nickel silicide Ni3Si (Pm-3m), external pressure of 5 GPa
functional: revPBE
remark: doubtful
density of states within about 0.2 eV of the Fermi energy: 0.479 states/eV per atom

GaNbSe4 (P2/m), +1.6% biaxial strain in the (100) plane
functional: r²SCAN+rVV10
density of states within about 0.2 eV of the Fermi energy: 0.286 states/eV per atom

BCNbV (R3m), uniaxial strain ∥ [0001]: +1%
functional: r²SCAN+rVV10
density of states within about 0.2 eV of the Fermi energy: 0.460 states/eV per atom
mean Fermi speed: 3.907 10⁵ m/s
strain energy: 1.173 meV atom⁻¹
uniaxial stress (tension positive): 3.799 GPa

lutetium tungsten arsenide LuWAs3 (R-3c), external pressure of 2 GPa
functional: DFT-PBEsol
density of states within about 0.2 eV of the Fermi energy: 0.631 states/eV per atom

Mg-Al compound MgAl4 (R-3m)
functional: DFT-PBE
density of states within about 0.2 eV of the Fermi energy: 0.427 states/eV per atom

BGaNSb (P3m1)
functional: rev-vdW-DF2
density of states within about 0.2 eV of the Fermi energy: 0.340 states/eV per atom

Ti2ZrMoC4 (C2/m), -1.5% biaxial strain in the (001) plane
functional: DFT-PBE
density of states within about 0.2 eV of the Fermi energy: 0.342 states/eV per atom
strain energy: 9.435 meV atom⁻¹
mean in-plane normal stress in the tension-positive convention: -9.192 GPa

Cu (Im-3m)
functional: DFT-PBE
density of states within about 0.2 eV of the Fermi energy: 0.299 states/eV per atom
mean Fermi speed: 10.96 10⁵ m/s

ruthenium nickel silicide RuNiSi4 (P4/mmm), biaxially strained by +3% in the (110) plane
functional: TPSS
density of states within about 0.2 eV of the Fermi energy: 0.359 states/eV per atom

Ti-Co-Hg compound TiCo2Hg (Fm-3m)
functional: DFT-PBEsol
remark: doubtful
density of states within about 0.2 eV of the Fermi energy: 0.411 states/eV per atom

bismuth titanium aluminum oxide Bi2TiAlO6 (P4/mmm)
functional: SCAN
density of states within about 0.2 eV of the Fermi energy: 0.292 states/eV per atom

Sn2SSe2Te, sheet
functional: DFT (LDA)
density of states within about 0.2 eV of the Fermi energy: 0.245 states/eV per atom